DFT results

| Formula | Symmetry | Functional | Result |
|---|---|---|---|
| Rb2Eu2OTe2 | I4/mmm | r2SCAN+rVV10 | formation energy -1.9 eV per atom |
| Sc2Mn4SiP2 | Amm2 | DFT (r2SCAN) | volume 15 Å³ per atom |
| CsK2H3 | Immm | r2SCAN+rVV10 | density 2.27 g/cm³; energy above competing phases 35 meV/atom; cohesive energy 1.87 eV/atom |
| TiSi3O8 | P3221 | hybrid DFT (HSE06) | calculated band gap 6.3 eV |
| Co<sub>2</sub>Pd<sub>8</sub>Si | P4/mmm | DFT (r2SCAN) | net magnetic moment 0.0 μB per atom |
| O<sub>6</sub>Pa<sub>2</sub>Sr | P-31m | DFT (r2SCAN) | electronic permittivity by r2SCAN 3.82 |
| BiLiNa<sub>4</sub> | R3m | r2SCAN+rVV10 | density 2.66 g/cm³; energy above competing phases 85 meV/atom; cohesive energy 1.73 eV/atom; states at Fermi level 0.15 per eV per atom |
| FeK<sub>3</sub>O<sub>9</sub>Te<sub>2</sub> | P-1 | DFT (r2SCAN) | calculated least direct gap 1.16 eV |
| Al<sub>2</sub>F<sub>9</sub>FeRb | Cmmm | DFT-PBE | largest atomic moment 3.22 μB; magnetisation 0.00 T; lead of parallel spins over the best other order -68 meV per magnetic atom |
| HgH2 | Cmc21 | hybrid DFT (HSE06) | calculated least direct gap 4.15 eV |
| F<sub>3</sub>Fe<sub>2</sub>O | P2<sub>1</sub> | r2SCAN+U | density 4.40 g/cm³; energy above competing phases 33 meV/atom |
| CrO<sub>6</sub>Sr<sub>2</sub>Tc | Cmc2<sub>1</sub> | r2SCAN+U | volume 12 Å³ per atom |